Simulation summary

Formula & System & Functional & Remark & Polarization induced by 1 MV/cm (normal to the film, in the softer sense) [μC/cm²] & Energy density stored at 1 MV/cm (normal to the film, in the softer sense) [J/cm³] \\
\hline
rutile TiO2 with 1 Ti replaced by Al and 1 by Ta in a supercell of 8 formula units & lowest arrangement found, (001) film at +2% biaxial strain, space group Cm, the ideal rutile cell's axes a ≤ b, single domain at 0 K and fixed strain & DFT (LDA) & the same calculation in r2SCAN+rVV10 missed its lab check; the cell is polar, so this may be a frozen ferroelectric's response; r2SCAN+rVV10 missed a lab check of how strain shifts anatase's soft mode; undoped rutile TiO2 comes out much too soft & 8.75 & 4.35 \\
Ba-doped SrTiO3 perovskite (1 Ba replacing Sr per 4 f.u.) & (110) film clamped to the lattice of SrRuO3, space group Pm, pseudocubic axes a ≤ b, single domain at 0 K and fixed strain & DFT-PBEsol & the same calculation in r2SCAN+rVV10 missed its lab check; functionals give different space groups; for one orientation of the dopants; seems to include a switch that may be irreversible; the cell is polar, so this may be a frozen ferroelectric's response; r2SCAN+rVV10 missed a lab check of how strain shifts anatase's soft mode; omits the quantum motion that keeps real SrTiO3 non-polar & 53.48 & 2.73 \\
rutile TiO2 with 2 Ga for Ti and 1 O vacancy in 8 formula units & lowest arrangement found, (110) film clamped to the lattice of SnO2, space group P1, the ideal rutile cell's axes a ≤ b, single domain at 0 K and fixed strain & DFT-PBEsol & the same calculation in r2SCAN+rVV10 missed its lab check; for one orientation of the dopants; the cell is polar, so this may be a frozen ferroelectric's response; r2SCAN+rVV10 missed a lab check of how strain shifts anatase's soft mode; undoped rutile TiO2 comes out much too soft & 2.99 & 1.48 \\
Hf-doped SrTiO3 perovskite (1 Hf replacing Ti per 4 f.u.) & (001) film clamped to the lattice of SrVO3, space group P4, pseudocubic axes a ≤ b, single domain at 0 K and fixed strain & DFT (LDA) & the same calculation in r2SCAN+rVV10 missed its lab check; for one orientation of the dopants; the cell is polar, so this may be a frozen ferroelectric's response; r2SCAN+rVV10 missed a lab check of how strain shifts anatase's soft mode; omits the quantum motion that keeps real SrTiO3 non-polar & 3.56 & 1.79 \\
Zr-doped SrTiO3 perovskite (1 Zr replacing Ti per 4 f.u.) & (111) film at 0% biaxial strain, space group P1, pseudocubic axes a ≤ b ≤ c, single domain at 0 K and fixed strain & DFT-PBEsol & the same calculation in r2SCAN+rVV10 missed its lab check; for one orientation of the dopants; seems to include a switch that may be irreversible; the cell is polar, so this may be a frozen ferroelectric's response; r2SCAN+rVV10 missed a lab check of how strain shifts anatase's soft mode; omits the quantum motion that keeps real SrTiO3 non-polar & 25.78 & 7.76 \\
Ba-doped SrTiO3 perovskite (3 Ba replacing Sr per 4 f.u.) & lowest arrangement found, (001) film at -2% biaxial strain, space group P4mm, pseudocubic axes a ≤ b, single domain at 0 K and fixed strain & DFT-PBEsol & the same calculation in r2SCAN+rVV10 missed its lab check; for one orientation of the dopants; the cell is polar, so this may be a frozen ferroelectric's response; r2SCAN+rVV10 missed a lab check of how strain shifts anatase's soft mode; omits the quantum motion that keeps real SrTiO3 non-polar & 2.39 & 1.21 \\
Ba-doped SrTiO3 perovskite (3 Ba replacing Sr per 4 f.u.) & lowest arrangement found, (001) film clamped to the lattice of SrVO3, space group P4mm, pseudocubic axes a ≤ b, single domain at 0 K and fixed strain & DFT-PBEsol & the same calculation in r2SCAN+rVV10 missed its lab check; functionals give different forms of the perovskite cell; for one orientation of the dopants; the cell is polar, so this may be a frozen ferroelectric's response; r2SCAN+rVV10 missed a lab check of how strain shifts anatase's soft mode; omits the quantum motion that keeps real SrTiO3 non-polar & 1.65 & 0.82 \\
Hf-doped SrTiO3 perovskite (1 Hf replacing Ti per 4 f.u.) & (110) film at -2% biaxial strain, space group P1, pseudocubic axes a ≤ b, single domain at 0 K and fixed strain & DFT (LDA) & the same calculation in r2SCAN+rVV10 missed its lab check; for one orientation of the dopants; seems to include a switch that may be irreversible; the cell is polar, so this may be a frozen ferroelectric's response; r2SCAN+rVV10 missed a lab check of how strain shifts anatase's soft mode; omits the quantum motion that keeps real SrTiO3 non-polar & 25.70 & 2.95 \\
Ca-doped SrTiO3 perovskite (4 Ca replacing Sr per 8 f.u.) & one quasi-random cell, (001) film at -3% biaxial strain, space group P42mc, pseudocubic axes a ≤ b, single domain at 0 K and fixed strain & DFT (LDA) & the same calculation in r2SCAN+rVV10 missed its lab check; the perovskite cell's tilts and polarity may come from its cation order; for one orientation of the dopants; the cell is polar, so this may be a frozen ferroelectric's response; r2SCAN+rVV10 missed a lab check of how strain shifts anatase's soft mode; omits the quantum motion that keeps real SrTiO3 non-polar & 2.97 & 1.52 \\
perovskite PbTiO3 & (001) film at -3% biaxial strain, space group P4mm, pseudocubic axes a ≤ b, single domain at 0 K and fixed strain & DFT-PBEsol & the same calculation in r2SCAN+rVV10 missed its lab check; functionals give different forms of the perovskite cell; the cell is polar, so this may be a frozen ferroelectric's response; r2SCAN+rVV10 missed a lab check of how strain shifts anatase's soft mode & 2.01 & 0.99 \\
rutile TiO2 & (111) film clamped to the lattice of SnO2, space group Cc, the ideal rutile cell's axes a ≤ b, single domain at 0 K and fixed strain & r²SCAN+rVV10 with PBEsol's Born charges and ε∞ & this method missed its lab check; the cell is polar, so this may be a frozen ferroelectric's response; r2SCAN+rVV10 missed a lab check of how strain shifts anatase's soft mode; undoped rutile TiO2 comes out much too soft & 13.34 & 7.04 \\
rock-salt MgO with 1 Be for Mg in 16 formula units & (111) film clamped to the lattice of TiN, space group Cm, pseudocubic axes a ≤ b ≤ c, single domain at 0 K and fixed strain & DFT-PBEsol & not checked against measurements; r2SCAN+rVV10 missed a lab check of how strain shifts anatase's soft mode; r2SCAN+rVV10 misses the rise in permittivity seen in real (Be,Mg)O films & 0.83 & 0.42 \\
TiO2 in the rutile structure with Al on 1 of the Ti sites and H on 1 of the interstitial sites in 8 formula units & lowest arrangement found, (110) film clamped to the lattice of MoO2, space group P1, the ideal rutile cell's axes a ≤ b, single domain at 0 K and fixed strain & DFT-PBEsol & the same calculation in r2SCAN+rVV10 missed its lab check; r2SCAN+rVV10 missed a lab check of how strain shifts anatase's soft mode; undoped rutile TiO2 comes out much too soft & 5.25 & 2.72 \\
perovskite BaTiO3 & (110) film at 0% biaxial strain, space group R3m, pseudocubic axes a ≤ b, single domain at 0 K and fixed strain & DFT-PBEsol & the same calculation in r2SCAN+rVV10 missed its lab check; the cell is polar, so this may be a frozen ferroelectric's response; r2SCAN+rVV10 missed a lab check of how strain shifts anatase's soft mode & 4.31 & 2.26 \\
Hf-doped SrTiO3 perovskite (1 Hf replacing Ti per 4 f.u.) & (110) film clamped to the lattice of SrRuO3, space group P1, pseudocubic axes a ≤ b, single domain at 0 K and fixed strain & DFT (LDA) & the same calculation in r2SCAN+rVV10 missed its lab check; for one orientation of the dopants; seems to include a switch that may be irreversible; the cell is polar, so this may be a frozen ferroelectric's response; r2SCAN+rVV10 missed a lab check of how strain shifts anatase's soft mode; omits the quantum motion that keeps real SrTiO3 non-polar & 17.48 & 3.96 \\
rutile TiO2 with 1 Al for Ti and 1 interstitial H in 8 formula units & lowest arrangement found, (110) film at -2% biaxial strain, space group P1, the ideal rutile cell's axes a ≤ b, single domain at 0 K and fixed strain & DFT-PBEsol & the same calculation in r2SCAN+rVV10 missed its lab check; the cell is polar, so this may be a frozen ferroelectric's response; r2SCAN+rVV10 missed a lab check of how strain shifts anatase's soft mode; undoped rutile TiO2 comes out much too soft & 6.59 & 3.61 \\